ordered Ta1.5Nb0.5Mn (space group P4/mmm), (110) surface plane, 8.7 Å film by hybrid DFT (HSE06) => density of states within about 0.2 eV of the Fermi level 0.699 states/eV per atom
Zn2SiF8 (space group C2/m), oxygen substituting for fluorine (O_F) (2-fold site), 1 in 24 by DFT (PBEsol) => net spin moment of the cell 1 μB, largest spin moment on one atom 0.709 μB
MgZr3Rh4 (space group R-3m), (11-20) surface plane, 9.1 Å film by DFT (r2SCAN) => mean distance to the nearest neighbour 2.683 Å, distance between the film's outermost nuclei 7.289 Å, shortest distance between two atoms 2.586 Å
SrCa2Pd2 (space group P4/mbm) by MACE-MPA-0 (machine-learned potential) => bulk modulus 35 GPa
ScCo2In (space group P4/mmm), neutral Sc-on-In antisite, 32-atom cell by BEEF-vdW => density of states within about 0.4 eV of the Fermi level 0.563 states/eV per atom
ScHfPd6 (space group P63/mmc), neutral vacant palladium site (Va_Pd) (site 1 of 2), 32-atom cell by DFT (PBEsol) => density of states within about 0.4 eV of the Fermi level 0.453 states/eV per atom
TiVAl2 (space group P4/mmm), niobium substituting for titanium (Nb_Ti), 1 in 9 by DFT (PBEsol) => density of states within about 0.4 eV of the Fermi level 0.755 states/eV per atom
MgCd3Hg2S6 (space group Cm), gold substituting for mercury (Au_Hg) (site 1 of 2), 1 in 6 by DFT (LDA) (remark: doubtful: it includes the strain energy of another functional's geometry) => substitution energy 1.43 eV
Co4Zn (space group I4/m) by r2SCAN-L => net magnetic moment 1.28 μB per atom
TiRu6Al5 (space group Cmmm), (010) surface, 6.3 Å film by hybrid DFT (HSE06) (remark: doubtful: it includes the strain energy of another functional's geometry) => surface energy 2.41 J/m²
BiO2 (bismuth tetroxide) (space group C2/c), (110) surface plane, 15.4 Å film by SevenNet-l3i5 (machine-learned potential) => surface energy 0.76 J/m²
Hf3SnSe8 (space group P2/m), nanosheet, 1 layer by r2SCAN+D3(BJ) => cleavage energy 0.32 J/m²
LiSb3O4Cl2 (space group Amm2), (110) surface, 7.5 Å film by HISS => ionization potential 7.10 eV
ScPtSn, (10-10)-cut slab, about 8 Å thick, with Pd for the outermost Pt by DFT (r2SCAN) => work function 4.55 eV
Ba2Sr2Cu (space group P4/mmm), gold substituting for copper (Au_Cu), 25% Au by hybrid DFT (HSE06) => density of states within about 0.4 eV of the Fermi level 0.883 states/eV per atom
TaAu5 (space group P-62m), (10-10) surface plane, 17.1 Å film by optB88-vdW => work function 5.19 eV
Fe2Co3Ni2 (space group R3m) by DFT (r2SCAN) => net magnetic moment 1.77 μB per atom
Rh2Co3 (space group R-3m), (10-11) surface plane, 4.5 Å film by DFT (PBEsol) => work function 4.79 eV
BaGa3Al (space group I4mm), (100) surface plane, 9.1 Å film by hybrid DFT (HSE06) => work function 3.53 eV
Y7Pd2S2 (space group Imm2), (010) surface plane, 7.4 Å film by hybrid DFT (HSE06) => work function 3.47 eV
SnGe3SeTe3 (space group Cm), neutral Te vacancy (next to 4 Ge and 2 Sn), 48-atom cell by DFT (PBEsol) => theoretical gap between filled and empty levels 0.032 eV
Co2ZrSi2 (space group I4/mmm), indium substituting for cobalt (In_Co), 10% In by DFT (r2SCAN) => density of states within about 0.4 eV of the Fermi level 0.553 states/eV per atom
FeCo2PtN (space group P4/mmm) by DFT (r2SCAN) => density of states within about 0.4 eV of the Fermi level 0.568 states/eV per atom, spin polarisation near the Fermi level -67.97 %, largest spin moment on one atom 2.918 μB
Fr2KYBr6 (space group Fm-3m), neutral antisite potassium on the francium sublattice (K_Fr), 40-atom cell by hybrid DFT (HSE06) => theoretical widest gap near the Fermi level 5.277 eV, theoretical gap between filled and empty levels 5.277 eV
Na2AgP (space group Cmcm), mercury substituting for sodium (Hg_Na), 1 in 16 by r2SCAN+D3(BJ) => substitution energy 1.55 eV
Fe2S3N (space group Pm) by DFT (PBEsol) => energy of mixing from FeN2 and FeS2 in the Pnnm structure 217.1 meV/atom, Poisson's ratio (Hill average) 0.220, longitudinal speed of sound in a polycrystal 8.342 km/s, transverse speed of sound in a polycrystal 4.999 km/s, elastic Debye temperature 728.2 K
Zr2B (space group C2/m) by SevenNet-l3i5 (machine-learned potential) => bulk modulus 122 GPa
Co3Ni2 (space group R-3m) by DFT (PBEsol) => lattice constant a 2.447 Å, lattice constant c 30.06 Å, density 9.405 g/cm³, mean distance to the nearest neighbour 2.446 Å, shortest distance between two atoms 2.445 Å
delafossite copper indium oxide (space group R-3m), yttrium substituting for indium (Y_In), 1 in 7 by DFT (PBEsol) => substitution energy -4.73 eV
Ag2PbSnCl6 (space group R3), tellurium substituting for chlorine (Te_Cl) (site 1 of 2), 1 in 24 by hybrid DFT (HSE06) (remark: doubtful: a missing or small moment may come from starting with too little spin, or none) => theoretical widest gap near the Fermi level 2.085 eV, theoretical gap between filled and empty levels 0.000 eV
Sn5SSe4 (space group C2/m) by PET-OMat-S (machine-learned potential) => formation energy -0.43 eV per atom
LiRhS2 (space group P-3m1), (10-10) surface plane, 6.2 Å film by hybrid DFT (HSE06) => theoretical band gap 1.08 eV